Simulation summary

MnFe2Ni3 (space group C2/m, No. 12)
functional: PBEsol
remark: doubtful
aggregate compressional wave velocity VP: 6.285 km/s
aggregate shear-wave velocity VS: 3.276 km/s
elastic Debye temperature θD: 496.0 K

MnAu7In2Sb2 (space group I4/mmm, No. 139), neutral antimony-on-indium antisite defect, supercell of 24 atoms
functional: PBEsol+DMFT
remark: not the ground state
long-time d-shell moment in the paramagnet (maximum over sites): 4.042 μB
largest instantaneous d-shell moment m_inst: 4.112 μB

RbAlS2 (space group C2, No. 5), neutral missing rubidium atom, supercell of 32 atoms
functional: HSEsol
calculated largest energy gap near the Fermi level: 4.076 eV
largest on-site spin moment: 0.106 μB

RuPt4 (space group I4/m, No. 87), neutral interstitial hydrogen atom, Pt-rich environment, 30 atoms per supercell
functional: SevenNet-l3i5 (machine-learned potential)
defect formation energy: 1.26 eV

MgNiSi (space group P4/nmm), (100) surface, 5.8 Å film
functional: WC
WF: 4.17 eV

Cu2InAlS2Se2 (space group C2, No. 5), neutral missing aluminum atom, vs. pure elements, 32 atoms/cell
functional: r²SCAN+D3(BJ)
defect formation energy: 3.84 eV

HfPt3S8 (space group C2/m), Bi substituting for Pt (site 2 of 2), 1 in 9
functional: r²SCAN+D3(BJ)
total spin moment per cell: 1 μB
largest on-site spin moment: 0.131 μB

CdZn5O6 (space group C2/m, No. 12), neutral missing oxygen atom (next to 6 Zn), supercell of 24 atoms
functional: HISS
calculated largest energy gap near the Fermi level: 1.744 eV
calculated energy gap between occupied and unoccupied states: 1.744 eV

CsCr5Se8 (space group C2/m), neutral Cr vacancy (site 3 of 3), 28-atom cell
functional: optPBE-vdW
total spin moment per cell: 24 μB
largest on-site spin moment: 2.923 μB

A15 V3Sn, rhodium-on-tin substitution, 12.5% Rh doping
functional: PBEsol
density of states within about 0.4 eV of the Fermi energy: 1.260 states/eV per atom

NbVO5 (space group Pnma, No. 62), zirconium-on-niobium substitution, 1 out of 4
functional: r²SCAN
remark: doubtful
total spin moment per cell: 0.500 μB
largest on-site spin moment: 0.270 μB

NiSbO2 (space group C222_1, No. 20), neutral missing antimony atom, supercell of 32 atoms
functional: r²SCAN
mean radial displacement of the defect's first coordination shell (positive outward): 0.062 Å
greatest distance moved by any host atom: 2.536 Å